Simulation summary

| Crystal | Space group | Functional | Volume [Å3/atom] |
|---|---|---|---|
| Ga$_3$F$_8$ | Immm, no. 71 | r2SCAN | 14.7 |